DFT results

NbNiSi in Imm2, No. 44 / SevenNet-0 (machine-learned potential) / bulk modulus 172 GPa
TaNbS4 in R3m / r2SCAN+D3(BJ) / bulk modulus 53 GPa
ordered AlP0.875As0.125 in Fmm2, No. 42 / GFN1-xTB (tight binding) / bulk modulus 69 GPa
TiZnCd2In3 in C2/m, No. 12 / MACE-MPA-0 (machine-learned potential) / bulk modulus 57 GPa
Cs2NaFeF6 in Fm-3m, No. 225 / DFT-r2SCAN / bulk modulus 43 GPa
LiH2OCl in Pmma / DFT (LDA) / bulk modulus 38 GPa
SrGeBr6 in Fm-3m / DFT-HSE06 / bulk modulus 19 GPa
Cd5ZnS4Te2 in P3m1, No. 156 / PET-MAD-S 1.6+D3(BJ) (machine-learned potential) / bulk modulus 54 GPa
Sr2CoPd3Al4 in P-4m2, No. 115 / PET-OMat-S (machine-learned potential) / bulk modulus 74 GPa
HgInGa4Te8 in P-42m / PET-MAD-S 1.6 (machine-learned potential) / bulk modulus 29 GPa
Hf2TaS5Te in P3m1 / r2SCAN+rVV10 / bulk modulus 37 GPa
C3S in I4/mcm, No. 140 / rigid-ion Morse (force field) / bulk modulus 97 GPa